Simulation summary

Compound	Space group	Case	Theory	Remark	Result
MoNb2ZrS8	P3m1, #156	-	r2SCAN+D3(BJ)	-	volume 19.8 Å³/atom
C6H6In2F2Se4	P-1, #2	at p = 1 GPa	r2SCAN+D3(BJ)	doubtful	hole mass (harmonic mean over directions) 2.373 m_e
Al3In3As4P2	Cm, #8	-	r2SCAN	-	energy of formation -0.50 eV/atom
Sn6AuNi	R-3, #148	-	r2SCAN	-	volume 24.0 Å³/atom
Cr3Te2Se2	C2/m	spins alternating (010) planes	HSE06	-	density of states within about 0.4 eV of the Fermi level 0.218 states/eV per atom; largest spin moment on one atom 3.571 μB
MoWO6	P4mm	-2.4% uniaxial strain along [110]	GW (G₀W₀@PBE)	-	calculated smallest direct gap 0.948 eV
In3Fe2Mn	P4/mmm, #123	-	PBEsol	not the ground state	lowest optical phonon at the zone centre (negative if imaginary) 72.88 cm⁻¹
Ga2CuBa	Cmcm, #63	-	PET-OMAD-S (machine-learned potential)	without LO-TO splitting	top optical phonon 195 cm-1
Ni3PdFeRe3	P4mm, #99	-	SCAN+rVV10	-	net moment 0.51 μB/atom
Pt4Nb3	I4/mmm, #139	-	r2SCAN	-	energy of formation -0.67 eV/atom
CdHg2ZnTe4	P-4m2	-	r2SCAN+rVV10+SOC	-	energy of formation -0.34 eV/atom
Zn3HgSe4	P-4m2, #115	-	HSEsol	-	mean electron mass 0.10 m_e
Co2RuTa	I4/mmm, #139	-	mBEEF	doubtful: it includes the strain energy of another functional's geometry	energy of formation -0.11 eV/atom
PbSiO3	Pmmn, #59	using the PbCO3 cell parameters	r2SCAN+rVV10	-	mean distance to the nearest neighbour 1.705 Å; mean distance from the Si site to its 3 nearest neighbours 1.557 Å
Ga2Cr	P6/mmm, #191	-	LDA	doubtful: it relaxed to a cell whose proportions differ from the given one's by over 8%	lowest optical phonon at the zone centre (negative if imaginary) 48.30 cm⁻¹
Cu3K2RbP2	R-3m, #166	-	PET-MAD-S 1.6 (machine-learned potential)	-	energy of formation -0.43 eV/atom